First-principles data

crystal; system; theory; remark; d_min(O–Rh), adsorbate O to surface Rh [angstrom]; max. O-O bond length (adsorbate) [angstrom]
O3 on Cl-precovered Rh(111) (4.0 Cl/nm²); 1.01 nm² cell; rev-vdW-DF2; "an adsorbed state may be short-lived; it may split as it lands"; 1.96; 1.43